GaN (gallium nitride), slab model of the (110) surface, around 10 angstroms thick, outermost gallium swapped out for indium by PBEsol => electron affinity 4.57 eV
MoSi2-type Hf2Cu by PBE => average DOS within approximately ±0.2 eV of the Fermi level 0.512 states/eV per atom, average electron speed at the Fermi level 3.874 10⁵ m/s
monoclinic Mg4Zn3O7 (magnesium zinc oxide) (C2/m), (100) slab, 9.5 Å thick by MACE-MPA-0 (machine-learned potential) => surface energy per unit area 1.11 J m⁻²
monoclinic ordered Cs2Sb1.5As1.5 (Cm) by PET-OMat-S (machine-learned potential) => isotropic shear modulus μ (Hill approximation) 5.08 GPa, isotropic Young's modulus in the Voigt–Reuss–Hill (VRH) scheme 12.99 GPa, Γ-point frequency of the computational cell's topmost phonon branch 261.1 1/cm, VRH Poisson's ratio 0.280, longitudinal wave speed cL in a polycrystal 2.042 km s⁻¹, transverse sound velocity vt of the polycrystalline aggregate 1.129 km s⁻¹